DFT results

| Compound | Symmetry | System | Functional | Remark | Result |
|---|---|---|---|---|---|
| HgBeS2 | I-42d | holes | HSE06+SOC | - | Seebeck coefficient at 300 K and a carrier concentration of 1e+18 cm⁻³ 538 μV K⁻¹; Seebeck coefficient at 300 K and a carrier concentration of 1e+19 cm⁻³ 347 μV K⁻¹; Seebeck coefficient at 300 K and a carrier concentration of 1e+20 cm⁻³ 189 μV K⁻¹; Seebeck coefficient at 300 K and a carrier concentration of 1e+21 cm⁻³ 80 μV K⁻¹ |
| TiLa4O4Se4 | C2/m, #12 | hole carriers | HSE06+SOC | - | Seebeck coefficient at 300 K and a carrier concentration of 1e+18 cm⁻³ 617 μV K⁻¹; Seebeck coefficient at 300 K and a carrier concentration of 1e+19 cm⁻³ 420 μV K⁻¹; Seebeck coefficient at 300 K and a carrier concentration of 1e+20 cm⁻³ 235 μV K⁻¹; Seebeck coefficient at 300 K and a carrier concentration of 1e+21 cm⁻³ 69 μV K⁻¹ |
| SnGa2MgO6 | R3, #146 | hole carriers | r2SCAN+SOC | - | Seebeck coefficient at 300 K and a carrier concentration of 1e+18 cm⁻³ 743 μV K⁻¹; Seebeck coefficient at 300 K and a carrier concentration of 1e+19 cm⁻³ 545 μV K⁻¹; Seebeck coefficient at 300 K and a carrier concentration of 1e+20 cm⁻³ 349 μV K⁻¹; Seebeck coefficient at 300 K and a carrier concentration of 1e+21 cm⁻³ 165 μV K⁻¹ |
| InBiO4 | P2/c, #13 | n-type conduction | r2SCAN+SOC | The undoped crystal's own electrons and holes change the coefficient by 10 μV/K or more up to 10¹⁹ per cm³ at 600 K and up to 10¹⁹ at 900 K, and the second set's often at heavier doping and lower temperature too. Those values hang on the gap, and on giving electrons and holes the same relaxation time. r2SCAN usually makes a gap too narrow. HSE06 gives these bands a gap of 1.16 eV | Seebeck coefficient at 300 K and a carrier concentration of 1e+18 cm⁻³ -238 μV K⁻¹; Seebeck coefficient at 300 K and a carrier concentration of 1e+19 cm⁻³ -89 μV K⁻¹; Seebeck coefficient at 300 K and a carrier concentration of 1e+20 cm⁻³ -26 μV K⁻¹ |
| Na4P2S6 | C2/m, #12 | hole carriers | r2SCAN+SOC | - | Seebeck coefficient at 300 K and a carrier concentration of 1e+18 cm⁻³ 624 μV K⁻¹; Seebeck coefficient at 300 K and a carrier concentration of 1e+19 cm⁻³ 426 μV K⁻¹; Seebeck coefficient at 300 K and a carrier concentration of 1e+20 cm⁻³ 234 μV K⁻¹; Seebeck coefficient at 300 K and a carrier concentration of 1e+21 cm⁻³ 75 μV K⁻¹ |
| Ba4KSb3O | I4/mcm, #140 | hole carriers | r2SCAN+SOC | The undoped crystal's own electrons and holes change the coefficient by 10 μV/K or more up to 10¹⁸ per cm³ at 900 K, and the second set's often at heavier doping and lower temperature too. Those values hang on the gap, and on giving electrons and holes the same relaxation time. r2SCAN usually makes a gap too narrow. HSE06 gives these bands a gap of 1.59 eV | Seebeck coefficient at 300 K and a carrier concentration of 1e+18 cm⁻³ 710 μV K⁻¹; Seebeck coefficient at 300 K and a carrier concentration of 1e+19 cm⁻³ 512 μV K⁻¹; Seebeck coefficient at 300 K and a carrier concentration of 1e+20 cm⁻³ 314 μV K⁻¹; Seebeck coefficient at 300 K and a carrier concentration of 1e+21 cm⁻³ 113 μV K⁻¹ |
| Ag5VO4F2 | Amm2 | electrons | r2SCAN+SOC | The undoped crystal's own electrons and holes change the coefficient by 10 μV/K or more up to 10¹⁸ per cm³ at 900 K, and the second set's often at heavier doping and lower temperature too. Those values hang on the gap, and on giving electrons and holes the same relaxation time. r2SCAN usually makes a gap too narrow. HSE06 gives these bands a gap of 1.97 eV | Seebeck coefficient at 300 K and a carrier concentration of 1e+18 cm⁻³ -557 μV K⁻¹; Seebeck coefficient at 300 K and a carrier concentration of 1e+19 cm⁻³ -359 μV K⁻¹; Seebeck coefficient at 300 K and a carrier concentration of 1e+20 cm⁻³ -171 μV K⁻¹; Seebeck coefficient at 300 K and a carrier concentration of 1e+21 cm⁻³ -41 μV K⁻¹ |
| ordered CdTe0.25Se0.75 | R3m, #160 | hole carriers | HSE06+SOC | - | Seebeck coefficient at 300 K and a carrier concentration of 1e+18 cm⁻³ 409 μV K⁻¹; Seebeck coefficient at 300 K and a carrier concentration of 1e+19 cm⁻³ 212 μV K⁻¹; Seebeck coefficient at 300 K and a carrier concentration of 1e+20 cm⁻³ 47 μV K⁻¹ |
| UY6O12 | R-3, #148 | n-type conduction | r2SCAN+SOC | The electrons are so heavy that they may hop rather than move in bands, which the calculation assumes | Seebeck coefficient at 300 K and a carrier concentration of 1e+18 cm⁻³ -754 μV K⁻¹; Seebeck coefficient at 300 K and a carrier concentration of 1e+19 cm⁻³ -556 μV K⁻¹; Seebeck coefficient at 300 K and a carrier concentration of 1e+20 cm⁻³ -356 μV K⁻¹; Seebeck coefficient at 300 K and a carrier concentration of 1e+21 cm⁻³ -148 μV K⁻¹ |
| AlScSr2S5 | Cmc21, #36 | hole carriers | HSE06+SOC | - | Seebeck coefficient at 300 K and a carrier concentration of 1e+18 cm⁻³ 554 μV K⁻¹; Seebeck coefficient at 300 K and a carrier concentration of 1e+19 cm⁻³ 358 μV K⁻¹; Seebeck coefficient at 300 K and a carrier concentration of 1e+20 cm⁻³ 182 μV K⁻¹; Seebeck coefficient at 300 K and a carrier concentration of 1e+21 cm⁻³ 71 μV K⁻¹ |
| Cu2SmLiP2 | P-3m1, #164 | hole carriers | hybrid DFT (HSE06) | - | Seebeck coefficient at 300 K and a carrier concentration of 1e+18 cm⁻³ -9 μV K⁻¹; Seebeck coefficient at 300 K and a carrier concentration of 1e+19 cm⁻³ -8 μV K⁻¹; Seebeck coefficient at 300 K and a carrier concentration of 1e+20 cm⁻³ -6 μV K⁻¹; Seebeck coefficient at 300 K and a carrier concentration of 1e+21 cm⁻³ 23 μV K⁻¹ |
| TaS3 | P21/m | electrons | HSE06+SOC | - | Seebeck coefficient at 300 K and a carrier concentration of 1e+18 cm⁻³ -448 μV K⁻¹; Seebeck coefficient at 300 K and a carrier concentration of 1e+19 cm⁻³ -253 μV K⁻¹; Seebeck coefficient at 300 K and a carrier concentration of 1e+20 cm⁻³ -92 μV K⁻¹; Seebeck coefficient at 300 K and a carrier concentration of 1e+21 cm⁻³ -12 μV K⁻¹ |
| beta-SbO2 | C2/c | electrons | r2SCAN+SOC | - | Seebeck coefficient at 300 K and a carrier concentration of 1e+18 cm⁻³ -539 μV K⁻¹; Seebeck coefficient at 300 K and a carrier concentration of 1e+19 cm⁻³ -341 μV K⁻¹; Seebeck coefficient at 300 K and a carrier concentration of 1e+20 cm⁻³ -152 μV K⁻¹; Seebeck coefficient at 300 K and a carrier concentration of 1e+21 cm⁻³ -33 μV K⁻¹ |
| TeOF2 | P21, #4 | n-type conduction | HSE06+SOC | - | Seebeck coefficient at 300 K and a carrier concentration of 1e+18 cm⁻³ -584 μV K⁻¹; Seebeck coefficient at 300 K and a carrier concentration of 1e+19 cm⁻³ -386 μV K⁻¹; Seebeck coefficient at 300 K and a carrier concentration of 1e+20 cm⁻³ -197 μV K⁻¹; Seebeck coefficient at 300 K and a carrier concentration of 1e+21 cm⁻³ -60 μV K⁻¹ |
| CaSrBa2Sb2O | Immm, #71 | n-type conduction | HSE06+SOC | - | Seebeck coefficient at 300 K and a carrier concentration of 1e+18 cm⁻³ -323 μV K⁻¹; Seebeck coefficient at 300 K and a carrier concentration of 1e+19 cm⁻³ -145 μV K⁻¹; Seebeck coefficient at 300 K and a carrier concentration of 1e+20 cm⁻³ -42 μV K⁻¹ |
| BaTi(PO4)2 | C2/m | electrons | r2SCAN+SOC | - | Seebeck coefficient at 300 K and a carrier concentration of 1e+18 cm⁻³ -732 μV K⁻¹; Seebeck coefficient at 300 K and a carrier concentration of 1e+19 cm⁻³ -533 μV K⁻¹; Seebeck coefficient at 300 K and a carrier concentration of 1e+20 cm⁻³ -335 μV K⁻¹; Seebeck coefficient at 300 K and a carrier concentration of 1e+21 cm⁻³ -136 μV K⁻¹ |